Calculated properties

Task: estimate the r²SCAN+U result for AlO3V (R-3, rhombohedral).
Answer: formation energy per atom -2.93 eV/atom